Calculated properties

| compound | symmetry | system | theory | result |
|---|---|---|---|---|
| Co2HfSi | Fm-3m, #225 | transition: Curie | PBE force theorem | Curie-Weiss temperature by the force theorem 582 K; magnon bandwidth by the force theorem 674 meV; spin-wave stiffness by the force theorem 398 meV Å² |
| CuZn2GaSe4 | Pmn21 | - | r²SCAN+rVV10 | volume 22.0 Å³ per atom |
| La8Ni2Sb5 | I-4 | - | r2SCAN | net magnetic moment 0.00 μB per atom |
| antiperovskite Nd3TlN | - | - | PBE | volume 25.6 Å³ per atom |